DFT results

According to r2SCAN+D3(BJ), monoclinic Hg2MnTcF12 (mercury manganese technetium fluoride) [C2/m] has a mean nearest-neighbour (NN) distance of technetium for a coordination number of 6 of 1.938 Å and a mean nearest-neighbour (NN) distance of manganese for a coordination number of 6 of 1.815 Å.